First-principles data

compound	space group	system	method	remark	result
CaAgTaS4	Cmcm	-	r2SCAN+rVV10	without LO-TO splitting	top zone-centre optical mode 457 1/cm
alpha-Li2O	-	holes in the valence band	HSE06 with spin–orbit coupling	-	thermopower S with 1e+18 carriers/cm³ at 900 K 871 μV K⁻¹; thermopower S with 1e+19 carriers/cm³ at 900 K 673 μV K⁻¹; thermopower S with 1e+20 carriers/cm³ at 900 K 475 μV K⁻¹; thermopower S with 1e+21 carriers/cm³ at 900 K 280 μV K⁻¹
Mn2FeNbO6	#146	-	r2SCAN+U and HSE06	-	high-frequency dielectric constant ε∞ 5.31; ionic permittivity 22.6; index of refraction 2.30; birefringence magnitude 0.155; sub-gap reflectivity R 0.156; αel 15.7 Å³ per formula unit
Ti2Ru3As2	#160	-	DFT-r2SCAN	-	average phonon frequency of the Ti atoms 245 1/cm; average phonon frequency of the Ru atoms 187 1/cm; average phonon frequency of the As atoms 185 1/cm
AgCuCdGeSe4	#82	conduction-band electrons	HSE06 with spin–orbit coupling	-	thermopower S with 1e+18 carriers/cm³ at 300 K -201 μV K⁻¹; thermopower S with 1e+19 carriers/cm³ at 300 K -67 μV K⁻¹
B-type Sc2O3	C2/m	electrons	HSE06 with spin–orbit coupling	-	thermopower S with 1e+18 carriers/cm³ at 600 K -676 μV K⁻¹; thermopower S with 1e+19 carriers/cm³ at 600 K -478 μV K⁻¹; thermopower S with 1e+20 carriers/cm³ at 600 K -286 μV K⁻¹; thermopower S with 1e+21 carriers/cm³ at 600 K -127 μV K⁻¹
SnO	#29	-	r2SCAN+rVV10 and r2SCAN	-	electron Fröhlich coupling constant 0.893; Eb (electron polaron) 49 meV; electron polaron effective mass 0.60 m₀; valence-band Fröhlich constant 1.17; polaron binding energy for holes 64 meV; h⁺ polaron eff. mass 1.1 m₀
Pr2O2S	P-3m1	-	DFT-r2SCAN	-	Pr–O nearest-neighbor distance 2.40 angstrom; Pr–S nearest-neighbor distance 3.02 angstrom
BiSbTe	#62	evaluated at temperature T = 300 K	r2SCAN+rVV10	-	lattice thermal conductivity 1.2 W/m·K; κ_lat without phonon-isotope scattering 1.2 W/m·K; polycrystalline lattice thermal conductivity (100 nm grain size) 0.95 W/m·K; thermal diffusivity α (lattice only) 0.98 mm²/s; CV/V 1.23 MJ/(m³ K); heat-capacity-weighted relative anharmonic linewidth (% of phonon frequency) 2.4
SrCuScSe2S	#63	-	DFT-r2SCAN	-	average on-site force constant of Sr 63 N/m; average on-site force constant of Cu 67 N/m; average on-site force constant of Sc 103 N/m; average on-site force constant of Se 101 N/m; average on-site force constant of S 122 N/m
La3ONS2	#12	evaluated at temperature T = 300 K	DFT-r2SCAN	-	v_median of heat carriers along the axis of largest κ 1.8 km s⁻¹; median lifetime of heat-carrying phonons along the direction of highest thermal conductivity 17 ps
LiTeI4	#66	-	r2SCAN+rVV10	-	ΔHf -0.5 eV per atom